Simulation summary

At the r²SCAN level, monoclinic TiPtSO₃ (space group Cm, no. 8) shows a ρ of 7.087 g/cm3, a mean NN distance of 1.990 angstrom, a length of lattice vector a of 9.749 angstrom, a cell length b of 6.436 angstrom, a c lattice constant of 6.182 angstrom and a β (conventional cell) of 128.7 deg.
According to r2SCAN+D3(BJ), Sb2TeSe2 (space group C2/m) has a ρ of 6.045 g/cm3, a mean NN distance of 2.845 angstrom, a length of lattice vector a of 20.12 angstrom, a cell length b of 4.111 angstrom, a c lattice constant of 7.100 angstrom and a β (conventional cell) of 98.14 deg.
According to r²SCAN, monoclinic WGaSe₄ (space group C2/m, no. 12) has a ρ of 7.174 g/cm3, a mean NN distance of 2.466 angstrom, a length of lattice vector a of 11.49 angstrom, a cell length b of 7.123 angstrom, a c lattice constant of 6.505 angstrom and a β (conventional cell) of 98.13 deg.
According to GGA-PBEsol, monoclinic HgSb₂SeSCl₂ (space group Cm, no. 8) has a ρ of 5.530 g/cm3, a mean NN distance of 2.740 angstrom, a length of lattice vector a of 13.98 angstrom, a cell length b of 3.880 angstrom, a c lattice constant of 7.306 angstrom and a β (conventional cell) of 108.5 deg.
According to r²SCAN, monoclinic Au₇Cd₃ (space group C2/m, no. 12) has a ρ of 15.63 g/cm3, a mean NN distance of 2.914 angstrom and an average distance from Cd to its 12 nearest neighbors of 2.957 angstrom.
According to r²SCAN, tetragonal CaAu₄Al₈ (space group I4/mmm, no. 139) has a ρ of 7.673 g/cm3, a mean NN distance of 2.695 angstrom, a length of lattice vector a of 8.967 angstrom and an average distance from Au to its 10 nearest neighbors of 2.747 angstrom.
At the r²SCAN level, Sc10Bi3Sb5Te2 (space group Amm2) shows a ρ of 6.192 g/cm3, a mean NN distance of 2.939 angstrom, a length of lattice vector a of 5.926 angstrom, a cell length b of 5.926 angstrom, a c lattice constant of 29.64 angstrom and an average distance from Bi to its 6 nearest neighbors of 2.970 angstrom.
According to r²SCAN, orthorhombic AuCd₂GaO₄ (space group Aem2, no. 39) has a ρ of 7.627 g/cm3, a mean NN distance of 1.998 angstrom, a length of lattice vector a of 6.867 angstrom, a cell length b of 6.866 angstrom, a c lattice constant of 10.26 angstrom and an average distance from Au to its 4 nearest neighbors of 2.362 angstrom.
At the r²SCAN level, orthorhombic CoPd₃Zr₂Si₄ (space group C222, no. 21) shows a ρ of 7.319 g/cm3, a mean NN distance of 2.451 angstrom, a length of lattice vector a of 5.510 angstrom, a cell length b of 10.04 angstrom, a c lattice constant of 5.517 angstrom and an average distance from Co to its 4 nearest neighbors of 2.316 angstrom.
According to HSE06+D3, monoclinic La₂H₄BrCl (space group P2/m, no. 10) has a ρ of 4.556 g/cm3, a mean NN distance of 2.496 angstrom, a length of lattice vector a of 6.929 angstrom, a cell length b of 4.004 angstrom, a c lattice constant of 10.65 angstrom and a β (conventional cell) of 101.5 deg.
At the rVV10 level, monoclinic ordered BiInTe₁.₅S₁.₅ (space group Pm, no. 6) shows a ρ of 6.255 g/cm3, a mean NN distance of 2.805 angstrom, a length of lattice vector a of 7.331 angstrom, a cell length b of 4.163 angstrom, a c lattice constant of 9.933 angstrom and a β (conventional cell) of 99.42 deg.
At the HSE level, monoclinic ordered LaCsSe₀.₅S₀.₅Te (space group Pm, no. 6) shows a ρ of 4.869 g/cm3, a mean NN distance of 3.207 angstrom, an average distance from Se to its 3 nearest neighbors of 3.059 angstrom and an average distance from S to its 3 nearest neighbors of 2.944 angstrom.
At the r²SCAN level, FeCu4Se2S2 (space group Fmm2) shows a ρ of 5.494 g/cm3, a mean NN distance of 2.314 angstrom, a length of lattice vector a of 7.612 angstrom, a cell length b of 7.754 angstrom, a c lattice constant of 10.90 angstrom and an average distance from S to its 5 nearest neighbors of 2.298 angstrom.
According to GGA-PBEsol, cubic AgAu₃Sn₄Sb₄ (space group P4̄3m, no. 215) has a ρ of 9.031 g/cm3, a mean NN distance of 2.913 angstrom, a length of lattice vector a of 6.734 angstrom, an average distance from Ag to its 8 nearest neighbors of 2.931 angstrom and an average distance from Au to its 8 nearest neighbors of 2.911 angstrom.
According to GGA-PBEsol, hexagonal BaAgHgGa₃ (space group P6₃/mmc, no. 194) has a ρ of 8.277 g/cm3, a mean NN distance of 2.895 angstrom, a length of lattice vector a of 5.815 angstrom, a c lattice constant of 8.975 angstrom, an average distance from Ag to its 6 nearest neighbors of 2.802 angstrom and an average distance from Hg to its 6 nearest neighbors of 2.802 angstrom.
At the GGA-PBEsol level, rhombohedral SrCa₂Zn₈Ga (space group R3̄m, no. 166) shows a ρ of 5.696 g/cm3, a mean NN distance of 2.756 angstrom, a length of lattice vector a of 5.462 angstrom, a c lattice constant of 25.74 angstrom, an average distance from Zn to its 6 nearest neighbors of 2.670 angstrom and an average distance from Ga to its 6 nearest neighbors of 2.719 angstrom.